DFT results

rev-vdW-DF2 gives Ga in place of one Si atom in the top plane of the Ni/Si-terminated NiSi(010) surface (axes b < a < c) a height of Ga relative to the top atomic plane of the clean surface of 0.18 Å, a Ga displacement from the ideal lattice site of 0.21 Å, a nearest-neighbor Ga–Ni distance of 2.41 Å, a nearest-neighbor Ga–Si distance of 2.75 Å, a Bader charge on Ga of 0.29 e and a max. host atom displacement of 0.07 Å. rev-vdW-DF2 gives Ga substituting for one Si atom at a depth of 2.6 Å in Si/Ti-terminated Ti$_{5}$Si$_{3}$(0001) a height of Ga relative to the top atomic plane of the clean surface of -2.57 Å, a Ga displacement from the ideal lattice site of 0.01 Å, a nearest-neighbor Ga–Ti distance of 2.61 Å, a nearest-neighbor Ga–Si distance of 2.98 Å, a Bader charge on Ga of -1.37 e and a max. host atom displacement of 0.05 Å.